Simulation summary

Within r²SCAN+D3(BJ)-ATM, MgCd2Zn3Te6 (space group P3m1) is found to have a hole effective mass (harmonic mean over directions) of 0.337 mₑ.
Ga2Al2BP5 (space group R3m, No. 160) was studied in PET-OMat-S+D3(BJ) (machine-learned potential), where its VRH shear modulus G equals 51.94 GPa, its VRH-averaged elastic modulus E equals 131.8 GPa, its stiffness matrix element C11 equals 163.9 GPa, its stiffness matrix element C12 equals 58.49 GPa, its stiffness matrix element C13 equals 51.07 GPa and its stiffness matrix element C33 equals 209.8 GPa.
Within r²SCAN+SOC, In4GaP4Sb (space group Imm2, No. 44) is found to have an enthalpy of formation of -0.3 eV/atom.
Pd2Tl3 (space group P-3m1) was studied in PET-OMat-S (machine-learned potential), where its volume per atom equals 23 Å3/atom.
Al3BP3As (space group Pmm2, No. 25) (ε_biax = +1.5% in the (001) plane, all other strains zero) was studied in DFT-PBEsol, where its energy relative to the unstrained structure equals 5.190 meV/atom and its ⟨σ_∥⟩ (tension positive) equals 2.910 GPa.
Within DFT-HSE06, V2RhGa (space group P4/mmm, No. 123) (remark: doubtful: it includes the strain energy of another functional's geometry) is found to have an enthalpy of formation of -0.5 eV/atom.
Within PET-OMat-S (machine-learned potential), cobalt disilicide (space group I4/mcm, No. 140) is found to have an enthalpy of formation of -0.3 eV/atom. In the lab, CoSi2 (Fm-3m) shows a formation enthalpy of -102.9 kJ/mol.
WPd4 (space group I4/m, No. 87) (lattice fixed to that of WNi4) was studied in vdW-DF3-opt1, where its mean density of states in a window of roughly ±0.2 eV centred on E_F equals 0.565 states/eV per atom.
Within HSE12, KRhSe2 (space group R3m, No. 160) ((0001) in-plane biaxial strain of +3%) is found to have a calculated minimum direct energy gap of 2.045 eV, an energy relative to the unstrained structure of 17.61 meV/atom and a ⟨σ_∥⟩ (tension positive) of 3.995 GPa.
Within rMS-RPBEl, ScIr2In (space group P4/mmm, No. 123) is found to have a volume per atom of 17 Å3/atom.
Within DFT-PBEsol, Zn6Se5S (space group P31m) is found to have a volume per atom of 22 Å3/atom.
Within DFT-r2SCAN, Li3SbSe4 (space group I-42m) is found to have a volume per atom of 25 Å3/atom.
TiW2Ir (space group P4_2/mmc, No. 131) was studied in DFT-r2SCAN, where its calculated E_g equals 0.0 eV.
Within PBEsol+D3, KLi2Bi (space group Pmmn, No. 59) is found to have an electron effective mass of 0.10 mₑ.
Al3TiRh4 (space group P4/mmm, No. 123) was studied in DFT-r2SCAN, where its volume per atom equals 14 Å3/atom.
Within DFT-HSE06, Zn2Hg2Se3Te (space group P3m1) is found to have a volume per atom of 28 Å3/atom.
Within WC, VAu2 (space group I4/mmm, No. 139) (remark: not the ground state) is found to have a mean density of states in a window of roughly ±0.2 eV centred on E_F of 1.217 states/eV per atom, a mean Fermi speed of 2.009 10⁵ m/s, a spin polarisation in the vicinity of the Fermi level of 73.59 % and a largest single-site spin moment (m_max) of 1.692 Bohr magnetons.
Within DFT-r2SCAN, Rb4Sr4AsPBi2 (space group I4mm, No. 107) (remark: without LO-TO splitting) is found to have a highest optical phonon frequency at Γ of 189 1/cm.
HfZr2S6 (space group C2/m) was studied in DFT (LDA) (remark: doubtful: it includes the strain energy of another functional's geometry), where its enthalpy of formation equals -1.7 eV/atom.
Within PBE0, barium orthogermanate (space group Ama2, No. 40) is found to have a calculated E_g of 6.0 eV.
Within OFR2, Hf2Zr3Rh (space group R-3m, No. 166) is found to have a volume per atom of 21 Å3/atom.
Ti2SiN (space group R-3m, No. 166) was studied in LAK, where its volume per atom equals 13 Å3/atom.
Within DFT-PBEsol, K3NaZn2Se4 (space group Cm, No. 8) is found to have a bulk modulus B of 25 GPa.
Within DFT-PBEsol, HfZrNi4Al2 (space group P-6m2, No. 187) is found to have a bulk modulus B of 166 GPa.
Within RS-DDH, Fr2Mn2BrCl5 (space group Amm2, No. 38) (+2.4% axial strain along [100] at fixed cross-section) (remark: not the ground state) is found to have a total magnetic moment per atom of 1.0 μ_B/atom.
Within DFT-HSE06, Ba2ScVO6 (space group Fm-3m, No. 225) is found to have an enthalpy of formation of -3.1 eV/atom.
CuAgGa2S2Se2 (space group P1, No. 1) was studied in DFT-r2SCAN, where its hole effective mass (harmonic mean over directions) equals 0.370 mₑ.
Within DFT-r2SCAN, MgSr2Al7 (space group P-4m2) is found to have an ab-plane electron-phonon resistivity at 300 K of 12.07 μΩ cm, a ρ_c (phonon-limited, 300 K) of 85.77 μΩ cm, an electron-phonon coupling parameter of 0.206 and an electron mean free path λ (300 K) of 18.80 nm.
GaBNAs (space group Pmc2_1, No. 26) was studied in HSE12, where its calculated minimum direct energy gap equals 0.908 eV.
Within DFT-r2SCAN, Sc4PbGe3 (space group Cm, No. 8) is found to have a volume per atom of 21 Å3/atom.
Within HSE06+D3(BJ), NbSnS2Se2 (space group P-3m1) (+1.2% biaxial strain in the (0001) plane) is found to have a softest optical mode frequency at q = 0 (negative if unstable) of 38.49 1/cm.
ZrAgGa2 (space group P4/mmm, No. 123) was studied in DFT-HSE06, where its mean density of states in a window of roughly ±0.2 eV centred on E_F equals 0.279 states/eV per atom, its VRH shear modulus G equals 57.13 GPa, its VRH-averaged elastic modulus E equals 146.1 GPa, its stiffness matrix element C11 equals 166.5 GPa, its stiffness matrix element C12 equals 85.23 GPa and its stiffness matrix element C13 equals 77.44 GPa.